Calculations on the In0.125Al0.4375Ga0.4375As/indium phosphide heterojunction (substrate: InP(001)) with HSE06 with spin–orbit coupling yield a conduction band offset ΔE_c (positive if lower in In0.125Al0.4375Ga0.4375As) of -0.270 eV, a valence band offset ΔE_v (positive if lower in InP) of 0.356 eV, a theoretical bandgap of In0.125Al0.4375Ga0.4375As of 1.30 eV and a theoretical bandgap of InP of 1.38 eV. With r2SCAN+rVV10, we obtain for nickel subsulfide (01-12) deposited on Ba3In2O6(001), coincidence cell 2 (remark: this method failed a lab check: work of separation) an ideal work of separation of 1.18 J/m². Calculations on Mo(110) on Nb2C(0001) (anti-CdI2 structure) with r2SCAN+rVV10 yield an ideal work of separation of 5.32 J/m², a work of adhesion (lesser of the work of separation and twice the metal surface energy) of 5.32 J/m², a Young–Dupré contact angle of 54.7 degrees and an equilibrium interfacial distance d_0 of 2.41 angstrom. Calculations on aluminum diboride (10-12) deposited on zinc rhodium oxide (100), coincidence cell 2 with r2SCAN+rVV10 (remark: this method failed a lab check: work of separation) yield an ideal work of separation of 5.75 J/m². With r2SCAN+rVV10, we obtain for P63/mmc Al5C3N(0001) on Cmce P(010) an ideal work of separation of 0.502 J/m², a minimum atom–atom distance between film and substrate of 2.68 angstrom and an interfacial dipole of -0.186 eV. With r2SCAN+rVV10, we obtain for TmMg(110) deposited on titanium dioxide (110) (P42/mnm) a minimum atom–atom distance between film and substrate of 2.11 angstrom and an interfacial dipole of -1.18 eV. With a dielectric-dependent hybrid with spin–orbit coupling, we obtain for the LaGa0.75Sc0.25O3/silver niobate heterojunction (substrate: K0.5Ag0.5TaO3(001)) a valence band offset ΔE_v (positive if lower in AgNbO3) of -0.906 eV, a theoretical bandgap of LaGa0.75Sc0.25O3 of 6.40 eV and a theoretical bandgap of AgNbO3 of 2.27 eV. With r2SCAN+rVV10 with HSE06 band edges, we obtain for Pmc21 AlInN2(010) [wurtzite (10-10)] on Fm-3m BaO(100), fit 2 a valence band offset ΔE_v (positive if lower in BaO) of 0.343 eV and a conduction band offset ΔE_c (positive if lower in BaO) of -0.369 eV. Calculations on aluminum phosphide (110) deposited on zirconium oxysulfide (110) with r2SCAN+rVV10 yield an ideal work of separation of 1.63 J/m², a minimum atom–atom distance between film and substrate of 1.91 angstrom and an interfacial dipole of 0.770 eV. Calculations on zirconium(10-10) deposited on magnesium oxide (100), coincidence cell 2 with r2SCAN+rVV10 (remark: this method failed a lab check: work of separation) yield an ideal work of separation of 1.20 J/m². With r2SCAN, we obtain for BaMg3Ge2 (C2/m) an incompressibility of 44 GPa. With r2SCAN, we obtain for an amorphous SiO2/HfO2 gate stack with 50% Ba–50% Te oxide dipole layer (remark: a learned potential made the glass) a shift in threshold voltage of -1.04 V, an increase in total thickness (Δd) of 3.35 angstrom and an energy relative to the crystalline oxide, normalised per cation of -1.11 eV. Calculations on Pm-3m ScPt(110) on Cmc21 Ca3Ti2O7(100) with r2SCAN+rVV10 (remark: this method failed a lab check: work of separation) yield an ideal work of separation of 2.24 J/m². With r2SCAN+rVV10, we obtain for Pa-3 RuTe2(100) on P-3m1 HfSe2(0001) an ideal work of separation of 0.272 J/m², a minimum atom–atom distance between film and substrate of 3.39 angstrom and an interfacial dipole of -0.287 eV. Calculations on iridium trifluoride (10-11) deposited on hafnium oxide (001) (Pbca), coincidence cell 2 with r2SCAN+rVV10 with HSE06 band edges yield a valence band offset ΔE_v (positive if lower in HfO2) of 3.05 eV and a conduction band offset ΔE_c (positive if lower in HfO2) of 0.274 eV. With r2SCAN+rVV10, we obtain for Ti5Se4(110) deposited on copper(100) an ideal work of separation of 1.44 J/m², a minimum atom–atom distance between film and substrate of 2.51 angstrom and a work function difference (Ti5Se4 minus Cu) of -0.901 eV. With r2SCAN+rVV10 with HSE06 band edges, we obtain for the tetragonal molybdenum dioxide (001)/lead sulfide (100) contact, coincidence cell 2 (remark: this method failed a lab check: a barrier's change between two metals on one substrate) a hole injection barrier of 0.834 eV. Calculations on tin(110) deposited on tantalum disilicide (0001) with r2SCAN+rVV10 yield an ideal work of separation of 1.97 J/m², a minimum atom–atom distance between film and substrate of 2.62 angstrom and a work function difference (Sn minus TaSi2) of 0.271 eV. With r2SCAN+rVV10 with HSE06 band edges, we obtain for the PtCoO2(0001)/sodium fluoride (100) contact (remark: this method failed a lab check: a barrier's change between two metals on one substrate) an electron injection barrier of 2.85 eV and a hole injection barrier of 5.99 eV. With r2SCAN+rVV10 with HSE06 band edges, we obtain for Ca3VN3(100) deposited on monoclinic bismuth vanadate (010) a valence band offset ΔE_v (positive if lower in BiVO4) of 2.33 eV and a conduction band offset ΔE_c (positive if lower in BiVO4) of 1.10 eV. Calculations on monolayer arsenene on PdTe2 with r2SCAN+rVV10 with HSE06 band edges (remark: this method failed a lab check: a barrier's change between two contacts, against spectra) yield an electron injection barrier of 0.980 eV and a hole injection barrier of 1.13 eV. With r2SCAN, we obtain for Sc10Pb4N3 (I4/mmm) a total magnetic moment per atom of 0.00 μB per atom. Calculations on LiC(112) deposited on Ag2BaS2(0001) with r2SCAN+rVV10 with HSE06 band edges yield a valence band offset ΔE_v (positive if lower in Ag2BaS2) of -1.80 eV and a conduction band offset ΔE_c (positive if lower in Ag2BaS2) of 0.856 eV. With r2SCAN+rVV10, we obtain for the titanium nitride (001)–CuZn(110) interface an ideal work of separation of 1.64 J/m², a work of adhesion (lesser of the work of separation and twice the metal surface energy) of 1.64 J/m², a Young–Dupré contact angle of 88.9 degrees and an equilibrium interfacial distance d_0 of 2.57 angstrom.